First-principles data

cubic ordered Ba₀.₅Ca₀.₅Pd₂ (space group F4̄3m) was studied in r2SCAN, where its formation energy per atom equals -0.64 eV per atom.
orthorhombic Ga₄LuNi (space group Cmcm) was studied in PBEsol, where its formation energy per atom equals -0.53 eV per atom.
Within r2SCAN+rVV10, monoclinic Bi₂Rh (space group C2/m) is found to have a formation energy per atom of -0.17 eV per atom.
Within r2SCAN+rVV10, rhombohedral AcBiSbTh (space group R3m) is found to have a formation energy per atom of -1.16 eV per atom.